Calculated properties

| compound | symmetry | system | functional | result |
|---|---|---|---|---|
| hexagonal La₂O₃ | P3̄m1 | Ti substituting for La | DD-RSH-CAM | ZPL for capture of a valence-band hole (initial charge state 0) 4.21 eV; Franck–Condon shift for hole capture at charge 0 1.58 eV; mean phonon energy E_ph for capture of a hole by the 0 charge state 72 meV; lower-bound estimate of the Huang–Rhys parameter S for hole trapping in charge state 0 22.0; ΔE_b (classical, nonradiative hole capture, q = 0) 1.09 eV; free-to-bound emission peak (radiative hole capture, initial q = 0) 2.63 eV |
| Ag₂CdGeTe₃Se | Cm | F substituting for Se | HSE06 | charge-state transition level (+1/0) referenced to the VBM 0.63 eV; charge-state transition level (+1/0) under the CBM 0.01 eV |